Computed values

formula & system & theory & remark & ΔEB(Zn 2p) with respect to the pristine-film Zn average [eV] \\
\hline
amorphous InGaZnO4 (a-InGaZnO4) & Zn atom (neighbours O at 1.92, 1.96 and 2.01 Å; H at 1.74 Å; nearest metal In at 3.09 Å; 1.74 Å from the defect) at an O vacancy holding one H (charge +1; as H on metal; the missing O was bonded to 3 In and 1 Zn; nearest metals Zn at 1.9 Å, In at 2.0 Å, In at 2.4 Å, In at 2.4 Å and Ga at 3.5 Å) & r2SCAN ΔSCF & not checked against measurements; a learned potential made the glass; without the cell's charged background, about 0.2 eV higher per unit of positive charge & 1.11 \\